Computed values

[PW91] rock-salt SnSe [Fm-3m], (001) surface, 8.9 Å film (remark: doubtful: it includes the strain energy of another functional's geometry): surface energy σ = 0.21 J/m^2
[HSEsol] InGa2PAs2 [P3m1], Si_Ga (next to 1 As and 3 P), 25% Si doping (remark: doubtful): total magnetic moment per cell = 0.375 μ_B, maximum spin magnetic moment on a single atom = 0.092 μ_B
[GGA-PBEsol] LaRu2Al2B [P4/mmm], Co_Ru, substitution level 1/8: cell parameter a = 4.151 Å, c-axis length = 5.648 Å, ⟨d_NN⟩ (dopant site, 2-fold coordination) = 2.022 Å, relative change in volume per atom = -1.188 %
[MS2] Sn3GeSi2N8 [Imm2], neutral N vacancy (next to 1 Ge, 1 Si and 2 Sn), 28-atom cell (remark: doubtful): total magnetic moment per cell = 0.332 μ_B, maximum spin magnetic moment on a single atom = 0.046 μ_B
[GGA-PBEsol] HfZr3Sn4Te16, two-dimensional (2D) nanosheet: density of states within about 0.4 eV of the Fermi energy = 0.394 states/eV per atom
[GGA-PBEsol] MoSi [P213], (001) face, d_slab = 7.3 Å: average nearest-neighbor distance = 2.497 Å, film thickness (nucleus to nucleus) = 5.611 Å, smallest interatomic separation = 2.461 Å
[PBE+D3(BJ)] Cd2PI [P3m1], (11-20) surface, 8.7 Å film: electron affinity = 3.91 eV
[GGA-PBEsol] Mg3CdZn4O8 [R-3m] (remark: doubtful): reciprocal of the direction-averaged inverse hole effective mass = 0.673 m_e
[GGA-PBE] ordered HfS1.5Se0.5 [P3m1], neutral Hf_i, 24 atoms per supercell, pure elements as reference (remark: doubtful: it includes the strain energy of another functional's geometry): defect formation enthalpy ΔH_f = -1.19 eV
[GGA-PBE] MgAl2O4 spinel, neutral v_Al, supercell of 28 atoms: total magnetic moment per cell = 3 μ_B, maximum spin magnetic moment on a single atom = 0.382 μ_B
[PBE+D3(BJ)] AuBr [P42/ncm], two-dimensional (2D) nanosheet, 4-layer slab: energy of cleavage = 0.31 J/m^2
[GGA-PBE] zinc blende Si0.5Ge0.5 [F-43m], B_Si, substitution level 1/16 (remark: doubtful: the k-points may have missed a band edge, or a crossing of bands): calculated largest energy gap near the Fermi level = 0.612 eV, calculated HOMO-LUMO gap = 0.000 eV [expt.: Si0.5Ge0.5 (alloy, amorphous): optical gap = 1.45 eV (film, hydrogenated a-Si,Ge:H, about 50 at.% Ge, glow discharge, Tauc plot)]